DFT results

- 4H-CSi, Pt$_{\mathrm{Si}}$, 4H polytype, charge 0, spin 1, on the hexagonal site of Si, about Cs symmetry, nucleus: C with 3 Si at 1.85 to 1.86 Å and 1 Pt at 2.06 Å, 2.06 Å from the atom with the most spin: PBEsol on HSE06 geometries (remark: the ground state is unsure) ¹³C Fermi contact term a 10.3 MHz, ¹³C anisotropic hyperfine parameter b (A∥ = a + 2b) 9.14 MHz, integrated spin magnetization in the atom's Voronoi volume 0.239 electrons
- diamond (C), nearest-neighbor Mg$_{\mathrm{C}}$–Sn$_{\mathrm{C}}$ pair, charge +2, spin 1, about C3v symmetry, nucleus: C with 3 C at 1.50 to 1.51 Å and 1 Sn at 2.01 Å, with the most spin, mean of 3 alike: PBEsol on HSE06 geometries (remark: probably depends on the cell's size) ¹³C Fermi contact term a 10.7 MHz, ¹³C anisotropic hyperfine parameter b (A∥ = a + 2b) 10.5 MHz, integrated spin magnetization in the atom's Voronoi volume 0.177 electrons